Experimentally, Ga2S3 (Cc) has a band gap of 2.8 eV. According to derived from HSE06 and from r2SCAN's bands fitted to HSE06's (with spin-orbit coupling), monoclinic gallium sesquisulfide (Cc, No. 9) (temperature: 300, bands: hse06, carriers: electrons, doping: 19) has a computed E_g (with SOC) of 2.95 eV.